Calculated properties

[transition-state theory on optB88-vdW//r2SCAN+rVV10] amorphous HfO₂ surface bearing 6.7 OH groups per nm², reaction Hf(NMe2)4 → HfC8H24N4(H)* (in which the surface's O-H bond parts, with what it took from the surface in brackets; Hf(NMe2)4 = tetrakis(dimethylamido)hafnium) at a full inhibitor layer of butyltrihydroxysilane (bound by Si(nBu)(OH)3 + OH* → SiC4H11O3* + H2O; 4.2 per nm²), at a gas pressure of 10 Pa, in a 1.19 nm² simulation cell (remark: not checked against measurements; from a constrained structure, not a true saddle; one patch of a glass that a learned potential made; the product can fall back, so it assumes a further step that takes 1 s; the reference layer relaxed to a lower form; the top may be a constrained point on the way into the layer; with estimated vibrations): log10 of the net rate per site in s⁻¹, ignoring competing reactions (150 °C) = -8.8, log10 of the net rate per site in s⁻¹, ignoring competing reactions (250 °C) = -10.2, log10 of the net rate per site in s⁻¹, ignoring competing reactions (350 °C) = -11.9